Simulation summary

Task: estimate the harmonic transition-state theory on RPBE//rev-vdW-DF2 result for the reaction Rh(acac)(cod)* → Rh(CH3C(O)CHC(CH2)O)(cod)* + H* on Rh(111) (acac: acetylacetonate, cod: 1,5-cyclooctadiene).
Answer: log10 kb (s⁻¹ per site, unit coverages) at 300 °C 6.8 and log10 of the reaction probability per gas-surface collision at 300 °C -15.3

Q: What does rev-vdW-DF2 give for solid Pr(C2H12B2N)3 (C2H12B2N has SMILES [BH3-][N+]([BH3-])(C)C) (chain structure, space group P21/c, 4 formula units per primitive cell)?
A: The density is 1.254 g/cm^3 and the unique-axis lattice constant is 10.777 Å.

Q: What does HSE06 on r2SCAN+rVV10 geometries give for Pca2₁ ZrO2 with Lu on 3.12% and Nb on 3.12% of the cation sites (cell relaxed to zero stress, single Zr30LuNbO64 SQS, lowest-energy polarization inversion path found with no imposed uniformity, 32 f.u.) (remark: not checked against measurements)?
A: The ΔEsw (switching barrier) is 33.7 meV per formula unit.

Task: estimate the PBEsol on HSE06 geometries result for a gold substitutional on silicon (AuSi) in beta-trisilicon tetranitride [P63/m] (charge 0, spin 1/2, about C1 symmetry, nucleus: Au with 4 N at 1.95 to 2.14 Å, part of the defect, 2.14 Å from the atom with the most spin) (remark: the ground state is unsure).
Answer: Voronoi atomic spin population ρ 0.263 electrons

Task: estimate the rev-vdW-DF2//r2SCAN+rVV10 result for the reaction H(g) → H(surface) on initially bare Ir(100), after adsorbing 10.2 H per nm² (1.18 nm² cell) (remark: r2SCAN+rVV10 missed its lab check).
Answer: average reaction energy from zero to this coverage -3.09 eV

Q: What does r2SCAN ΔSCF on r2SCAN+rVV10 geometries give for a surface Ru atom (bonded to 9 Ru, and to N of the adsorbate; 0.1 Å above the adsorbate-free surface's top heavy atom; one of 3 alike) beside intact adsorbed SiH(NMe2)3 on bare (0001)-oriented ruthenium surface (0.99 nm⁻² coverage) (remark: its lab check passed, but had no case like this; at best metastable, as a reacted form is lower)?
A: The EB(Ru 3d5/2) (EF = 0, calibrated to one experimental line) is 279.82 eV, the ΔEB(Ru 3d5/2) relative to the substrate line is -0.18 eV, the initial-state part of BE(Ru 3d5/2) − BE(substrate Ru 3d5/2) is -0.15 eV and the final-state contribution to the Ru 3d5/2 core-level shift relative to the substrate peak is -0.03 eV.

Q: What does r2SCAN meta-GGA give for a Zn atom (bonded to 3 O; to 4 O without the defect; 3.30 Å from the defect) at interstitial H (charge -1; as H on metal; nearest metals Ga at 1.7 Å, Zn at 1.8 Å, Zn at 2.1 Å, Zn at 3.3 Å and Ga at 3.7 Å) in low-density amorphous InGaZnO4 (5.53 g/cm³) (remark: such values missed their lab check; a learned potential made the glass; usually not the lowest form at this charge; includes a lasting rearrangement of the glass)?
A: The ⁶⁷Zn quadrupolar coupling constant C_Q is 51.1 MHz and the electric field gradient asymmetry parameter is 0.12.

Q: What does r2SCAN+rVV10 give for a single Ir adatom on Cu(100) under 1.5% of biaxial compression?
A: The adatom–surface-atom exchange energy is -1.195 eV.

Task: estimate the r2SCAN meta-GGA result for polar orthorhombic (Pca21) ZrO2 with Sc on 6.25% of the cation sites and compensating vacancies on 1.56% of the O sites (Zr30Sc2O63 SQS supercell, one configuration, matched to the polar phase's (001) plane at +1% biaxial strain, own lowest-energy orientation) (remark: not checked against measurements).
Answer: relative energy with respect to the ferroelectric Pca2_1 film -5.3 meV per formula unit

Task: estimate the r2SCAN+rVV10 result for rutile TiO2 with 2 Ga for Ti and 1 O vacancy in 8 formula units (lowest arrangement found, (101) film clamped to the lattice of SnO2, space group P1, the ideal rutile cell's axes) (remark: this method missed its lab check; for one orientation of the dopants; the cell is polar, so this may be a frozen ferroelectric's response; r2SCAN+rVV10 missed a lab check of how strain shifts anatase's soft mode; undoped rutile TiO2 comes out much too soft).
Answer: soft-mode frequency along the a axis 59 cm-1, soft-mode frequency (E ∥ b) 59 cm-1, c-axis soft-mode frequency 110 cm-1, proportion of the ionic dielectric response along a arising from the soft phonon 0.55, b-axis soft-mode contribution normalized to the b-axis ionic dielectric constant 0.35 and soft-mode fraction of the ionic dielectric constant along c 0.39

Task: estimate the r2SCAN+rVV10 result for hydroxyl-terminated monoclinic-phase HfO2(-111) carrying 2.3 singly coordinated and 2.3 bridging OH groups per nm², after 4.6 OH groups per nm² were each replaced by one F (cell area 1.31 nm²).
Answer: ⟨q_Bader⟩ before modification, surface Hf sites taking up 1 added F 2.72 e, post-modification mean Bader charge of surface Hf bound to 1 added F 2.75 e, average backbond length to O before the modification for surface Hf bound to 1 of the added F (intact backbonds only) 2.149 Å and mean Hf–O back-bond length after modification, intact back bonds of surface Hf bonded to 1 added F 2.147 Å

Q: What does optB88-vdW//rev-vdW-DF2 give for CH2CH(ads) → CH2C(ads) + H(ads) on C54-TiSi2(131) (Si/Ti termination, a < b < c) (remark: the same calculation in rev-vdW-DF2 missed its lab check)?
A: The Ea from the adsorbed reactant is 0.79 eV.

Q: What does r2SCAN+rVV10 give for the band of the symmetric Ge-H stretch of GeH3 bonded to Ge (2 modes per cell) at the reacting site after the step Ge2H6(g) → GeH3* + GeH3* (at the two atoms of one dimer (bare Ge and bare Ge)) on otherwise H-covered Si(001)-2×1 (2.4 nm² cell) (remark: not checked against measurements; this method's intensities are noisy on Si and Ge, and weak ones by twofold or more; the product may have lower forms)?
A: The infrared band strength per cell for out-of-plane polarisation is 56 km/mol.

Q: What does DFT-LDA give for P21/c-phase ZrO2 with 3.12% of the cation sites taken by La and 1.56% of the anion sites taken by Cl (relaxed lattice parameters and positions (zero stress), one Zr31LaO63Cl SQS, no configurational averaging) (remark: not checked against measurements)?
A: The ⟨ε∞⟩ is 5.34.

Task: estimate the HSE06 ΔSCF result for an O atom (bonded to 3 Hf at 2.06 to 2.12 Å; 1.5 Å from the defect's centre; 5.9 Å into the amorphous HfO2 from the interface) at interstitial H (charge +1; 4.7 Å into the amorphous HfO2 from the interface) in a stack of a-HfO2 on a-Al2O3 (remark: atoms' shifts narrowly missed their lab check; one small model of the interface).
Answer: EB(O 1s, with defect) − EB(O 1s, same atom without defect) 0.47 eV

Q: What does r2SCAN on r2SCAN+rVV10 geometries give for an F atom (bonded to 3 Mo of the surface; one of 2 alike) of reacted MoF6 (split into F4Mo (on Mo) and 2 × F (on Mo)) on bare (110)-oriented molybdenum surface (0.89 nm⁻² coverage) (remark: other products may be lower)?
A: The Bader charge on F in the ground state is -0.75 e, the F Bader charge (core-hole state, incl. hole charge) is -0.08 e and the number of electrons gained by the adsorbate on core-hole formation from Bader analysis, which overestimates the charge transfer is 0.37.